First-principles data

| Formula | Symmetry | System | Theory | Remark | Result | expt. |
|---|---|---|---|---|---|---|
| Ba₂MnB₆O₁₂ | R3̄, #148 | - | PBE+U | - | net magnetic moment μ 0.24 Bohr magnetons per atom | - |
| Hf3Ta5Si8 | Pm | - | GGA-PBE | - | mean bond length between the Ta site and its 7 nearest neighbours 2.677 Å | - |
| KTaS₃ (potassium tantalum sulfide) | R3c, #161 | - | r2SCAN meta-GGA | - | volume 23.2 Å³ per atom | - |
| Ni-Fe compound Ni₃Fe | R3̄m, #166 | - | GGA-PBE | - | net magnetic moment μ 1.14 Bohr magnetons per atom | Ni3Fe (Cu3Au type, Pm-3m): saturation moment per atom 1.2 μB (0 K, ordered state) |
| CuFe₂S₄ (copper iron sulfide) | Fd3̄m, #227 | P = 1.5 GPa | r2SCAN meta-GGA | doubtful: two programs disagree under PBEsol | net magnetic moment μ 0.43 Bohr magnetons per atom | - |
| h-BN | - | +2% axial strain along [112̄0] at fixed cross-section | rev-vdW-DF2 | - | energy difference ΔE with respect to the unstrained lattice 9.400 meV per atom; applied uniaxial stress (σ > 0 for tension) 16.61 GPa | - |
| Fe-Rh-Co compound Fe₂RhCo | Cmcm, #63 | (001)-plane biaxial strain: -1.5% | PET-OMat-S (machine-learned potential) | - | energy difference ΔE with respect to the unstrained lattice 5.806 meV per atom; mean in-plane normal stress in the tension-positive convention -5.053 GPa | - |
| GeZr₂O₆ | C2, #5 | - | GGA-PBE | - | calculated minimum direct band gap 4.632 eV | - |
| Mn3CuZn4 | Cmmm | - | GGA-PBEsol | - | unit-cell parameter a 6.925 Å; length of lattice vector b 7.694 Å; unit cell dimension c 3.792 Å; density 8.053 g/cm^3; mean nearest-neighbor separation 2.562 Å | - |
| CuCo2AlO4 | C2/m | - | GGA-PBE | - | shortest bond length from Al to its first coordination sphere 1.870 Å; distance from Al to its farthest first-shell neighbor 1.870 Å | - |
| GePbCSn | Pmm2, #25 | - | revPBE | - | DOS near EF (about ±0.2 eV) 0.318 states/eV per atom; mean Fermi speed 6.763 10⁵ m/s | - |
| GeSb₂S₄ | R3m, #160 | - | rVV10 | without LO-TO splitting | top zone-centre optical mode 278 cm⁻¹ | - |
| ordered Ge₁.₅Sn₁.₅N₄ | R3, #146 | - | PET-OMat-S (machine-learned potential) | - | lowest ω_opt(Γ) (< 0 if imaginary) 90.62 cm⁻¹ | - |
| Zn₂HfSnO₆ (zinc hafnium tin oxide) | P2₁/c, #14 | (010)-plane biaxial strain: +1.5% | GGA-PBE | - | calculated minimum direct band gap 2.267 eV | - |
| VReSe₄ (vanadium rhenium selenide) | - | sheet, lattice parameters set to VReS₄ values | GLLB-SC | - | reciprocal of the direction-averaged inverse hole effective mass 1.170 mₑ | - |
| WNbS₂Se₂ | P3m1, #156 | - | PBE+D3(BJ) | - | volume 19.2 Å³ per atom | - |
| NbMoRuCo | Pmmm | -1.2% biaxial strain in the (001) plane | GGA-PBEsol | doubtful | energy difference ΔE with respect to the unstrained lattice 2.952 meV per atom | - |
| Mo-Al compound Mo₃Al | Fm3̄m, #225 | - | SevenNet-l3i5 (machine-learned potential) | - | volume 15.5 Å³ per atom | - |
| Tm-La compound TmLa | P6̄m2, #187 | - | GGA-PBE | - | formation energy from the elements 0.02 eV/atom | - |
| ilmenite-type MnSnO₃ | - | (0001)-plane biaxial strain: +1.5% | GGA-PBE | - | net magnetic moment μ 0.00 Bohr magnetons per atom | - |
| Sn₂N (tin nitride) | I4₁/amd, #141 | - | MACE-MPA-0 (machine-learned potential) | doubtful: it relaxed to a cell whose proportions differ from the given one's by over 8% | lowest ω_opt(Γ) (< 0 if imaginary) -292.6 cm⁻¹ | - |
| YAgTe₂ (yttrium silver telluride) | P4̄2₁m, #113 | +1% axial strain in the [110] direction | GGA-PBEsol | - | volume 28.3 Å³ per atom | - |
| Si₂Mo₂CN | Cmmm, #65 | - | GGA-PBEsol | - | formation energy from the elements 0.34 eV/atom | - |
| GeSc₄Te₇ | P3̄m1, #164 | - | rev-vdW-DF2 | - | formation energy from the elements -1.01 eV/atom | - |